First-principles data

Experimentally, CoAl (Pm-3m) has a band gap of 0 eV (metallic, no gap). With DFT-r2SCAN, we obtain for B2 cobalt monoaluminide (Pm3̄m) a calculated band gap of 0.0 eV.
With DFT-r2SCAN, we obtain for the sodium thorium fluoride Na₂ThF₆ (Immm) a calculated band gap of 7.2 eV.
With DFT-HSE06, we obtain for Lu2N2(CN2)3 (P6/mmm) a calculated band gap of 4.1 eV.
With DFT-HSE06, we obtain for the potassium copper telluride KCuTe (P6₃/mmc) a calculated band gap of 1.6 eV.
Calculations on strontium diiodide (SrI₂) (Pbca) with DFT-HSE06 yield a calculated band gap of 4.9 eV.
Calculations on sodium aluminum tetrafluoride (NaAlF₄) (Cmcm) with r²SCAN0 yield a calculated band gap of 10.6 eV.
Calculations on TbPd5In4 (C2/m) with DFT-PBE (remark: 4f levels left out) yield a calculated band gap of 0.0 eV.
Calculations on the lanthanum beryllium chromium sulfide La₃BeCrS₇ (P6₃) with DFT-HSE06 yield a calculated band gap of 2.2 eV.
With DFT-r2SCAN, we obtain for the radium magnesium molybdenum oxide Ra₂MgMoO₆ (Fm3̄m) a calculated band gap of 2.5 eV.
With DFT-HSE06, we obtain for the lithium magnesium zinc nitride Li₃Mg₂ZnN₃ (Imm2) a calculated band gap of 3.0 eV.
Calculations on HoTiSi (P4/nmm) (no spin) with DFT-r2SCAN (remark: 4f levels left out) yield a calculated band gap of 0.0 eV.
Calculations on CrVO4-type thallic phosphate with DFT-PBEsol yield a calculated band gap of 0.9 eV.
With DFT-PBE, we obtain for the lanthanum copper bromide La₂Cu₂Br (R3̄m) a calculated band gap of 0.0 eV.
Calculations on the silver iron selenide AgFe₃Se₅ (Pc) with DFT-r2SCAN yield a calculated band gap of 0.8 eV.
Calculations on LuCu5S4 (Pmc21) with DFT-r2SCAN yield a calculated band gap of 1.1 eV.
With DFT-PBE, we obtain for ordered LiGa₀.₅Al₀.₅O₂ (P2/m) a calculated band gap of 4.6 eV.